Calculated properties

r²SCAN ΔSCF on r²SCAN+rVV10 geometries run on bare a-HfO2, surface Hf atom (bonded to 5 O, and to O of the adsorbate; 1.8 Å below the adsorbate-free surface's top heavy atom) beside reacted acetylacetone (enol) (split into C5H7O2 (on Hf) and H (on O)), at a coverage of 0.84/nm² (remark: its lab check passed, but had no case like this; one small patch, and a learned potential made the glass; its calibration, in a metal, may not carry over; other products may be lower; less sure for a transition metal in a compound) finished: core-level Hf 4f7/2 binding energy (from the vacuum level of the adsorbate-free surface, calibrated to one measured line) = 22.09 eV